DFT results

| formula | symmetry | functional | result |
|---|---|---|---|
| BaSr3Zn2 | P4mm, No. 99 | HSE06 | elastic stiffness c33 26.10 GPa; elastic stiffness c44 9.75 GPa; polycrystalline Poisson's ratio ν (Hill average) 0.207; polycrystalline longitudinal sound velocity 2.949 km/s; transverse elastic wave velocity in the polycrystal 1.793 km/s; elastic Debye temperature θD 172.0 K |
| K2La2SSe3 | P3m1, No. 156 | PBEsol | elastic stiffness c33 53.55 GPa; elastic stiffness c44 17.78 GPa; polycrystalline Poisson's ratio ν (Hill average) 0.260; polycrystalline longitudinal sound velocity 3.837 km/s; transverse elastic wave velocity in the polycrystal 2.185 km/s; elastic Debye temperature θD 231.3 K |
| HfTiMoNi | P4mm | PBEsol | elastic stiffness c33 271.4 GPa; elastic stiffness c44 49.65 GPa; unscreened plasma energy averaged over polarisation directions 4.533 eV; ωp (basal plane) 4.772 eV; unscreened plasma frequency along c 4.015 eV; direction-averaged resistivity scaling figure of merit (ρ0λ) 9.969 10⁻¹⁶ Ω m² |
| TiCu2Al3 | P4/mmm, No. 123 | PBEsol | elastic stiffness c33 159.9 GPa; elastic stiffness c44 101.3 GPa; unscreened plasma energy averaged over polarisation directions 4.693 eV; ωp (basal plane) 4.650 eV; unscreened plasma frequency along c 4.777 eV; direction-averaged resistivity scaling figure of merit (ρ0λ) 12.32 10⁻¹⁶ Ω m² |
| RuNiCu4 | P4/mmm, No. 123 | PBEsol | elastic stiffness c33 239.5 GPa; elastic stiffness c44 112.4 GPa; unscreened plasma energy averaged over polarisation directions 5.578 eV; ωp (basal plane) 6.218 eV; unscreened plasma frequency along c 4.003 eV; direction-averaged resistivity scaling figure of merit (ρ0λ) 7.852 10⁻¹⁶ Ω m² |
| RbKAg2Se2 | P4mm, No. 99 | vdW-DF-C09 | elastic stiffness c33 50.13 GPa; elastic stiffness c44 7.43 GPa; polycrystalline Poisson's ratio ν (Hill average) 0.338; polycrystalline longitudinal sound velocity 3.133 km/s; transverse elastic wave velocity in the polycrystal 1.550 km/s; elastic Debye temperature θD 175.3 K |
| Ti2ZrAl5 | I4/mmm, No. 139 | r2SCAN | elastic stiffness c33 214.2 GPa; elastic stiffness c44 106.5 GPa; polycrystalline Poisson's ratio ν (Hill average) 0.200; polycrystalline longitudinal sound velocity 7.580 km/s; transverse elastic wave velocity in the polycrystal 4.642 km/s; elastic Debye temperature θD 598.2 K |
| TiZn5Sb | P4/mmm, No. 123 | PBEsol | elastic stiffness c33 143.3 GPa; elastic stiffness c44 50.85 GPa; polycrystalline Poisson's ratio ν (Hill average) 0.290; polycrystalline longitudinal sound velocity 4.545 km/s; transverse elastic wave velocity in the polycrystal 2.470 km/s; elastic Debye temperature θD 319.7 K |
| HfZrSnTe6 | P312 | HSE06+D3(BJ) | elastic stiffness c33 53.48 GPa; elastic stiffness c44 20.47 GPa; polycrystalline Poisson's ratio ν (Hill average) 0.279 |
| NbWGeC3 | P3m1, No. 156 | HSE06 | elastic stiffness c33 429.9 GPa; elastic stiffness c44 53.09 GPa; polycrystalline Poisson's ratio ν (Hill average) 0.324; polycrystalline longitudinal sound velocity 6.393 km/s; transverse elastic wave velocity in the polycrystal 3.264 km/s; elastic Debye temperature θD 464.9 K |
| CsBiSTe | R3m | LDA | elastic stiffness c33 64.77 GPa; elastic stiffness c44 24.31 GPa; polycrystalline Poisson's ratio ν (Hill average) 0.277; polycrystalline longitudinal sound velocity 3.195 km/s; transverse elastic wave velocity in the polycrystal 1.774 km/s; elastic Debye temperature θD 182.2 K |
| BaCaZn2Ag2 | P-3m1, No. 164 | PBEsol | elastic stiffness c33 47.88 GPa; elastic stiffness c44 12.02 GPa; unscreened plasma energy averaged over polarisation directions 4.426 eV; ωp (basal plane) 5.076 eV; direction-averaged resistivity scaling figure of merit (ρ0λ) 15.44 10⁻¹⁶ Ω m²; resistivity–mean free path product in the basal plane 12.36 10⁻¹⁶ Ω m² |
| SrZn2As2 | P-3m1, No. 164 | PBEsol | elastic stiffness c33 108.0 GPa; elastic stiffness c44 21.07 GPa; polycrystalline Poisson's ratio ν (Hill average) 0.277; polycrystalline longitudinal sound velocity 4.310 km/s; transverse elastic wave velocity in the polycrystal 2.395 km/s; elastic Debye temperature θD 283.9 K |
| Ca2Ni3Au | R-3m | PBEsol | elastic stiffness c33 181.8 GPa; elastic stiffness c44 45.17 GPa; polycrystalline Poisson's ratio ν (Hill average) 0.304; polycrystalline longitudinal sound velocity 4.658 km/s; transverse elastic wave velocity in the polycrystal 2.473 km/s; elastic Debye temperature θD 325.7 K |
| IrRh4Al5 | P4/m, No. 83 | PBEsol | elastic stiffness c33 340.4 GPa; elastic stiffness c44 124.6 GPa; polycrystalline Poisson's ratio ν (Hill average) 0.285; polycrystalline longitudinal sound velocity 6.273 km/s; transverse elastic wave velocity in the polycrystal 3.440 km/s; elastic Debye temperature θD 483.5 K |
| BeGeSb2 | I-42d | r2SCAN | elastic stiffness c33 100.2 GPa; elastic stiffness c44 49.63 GPa; polycrystalline Poisson's ratio ν (Hill average) 0.214; polycrystalline longitudinal sound velocity 4.622 km/s; transverse elastic wave velocity in the polycrystal 2.789 km/s; elastic Debye temperature θD 312.0 K |